Computed values

1. TiO2 in its rutile form, (101) film at +1% biaxial strain, space group P1, the ideal rutile cell's axes: PBEsol on r²SCAN+rVV10 geometries (remark: this method missed its lab check; its symmetry isn't settled) optical permittivity along a 7.21, optical permittivity along b 7.25, optical permittivity along c 8.83
2. Hf-substituted perovskite CaTiO3 (6 Hf on Ti sites per 8 formula units), one quasi-random cell, stress-free, space group P1, pseudocubic axes a ≤ b ≤ c: DFT (LDA) (remark: the same calculation in PBEsol on the r2SCAN+rVV10 structure missed its lab check) optical permittivity along a 4.77, optical permittivity along b 4.83, optical permittivity along c 4.74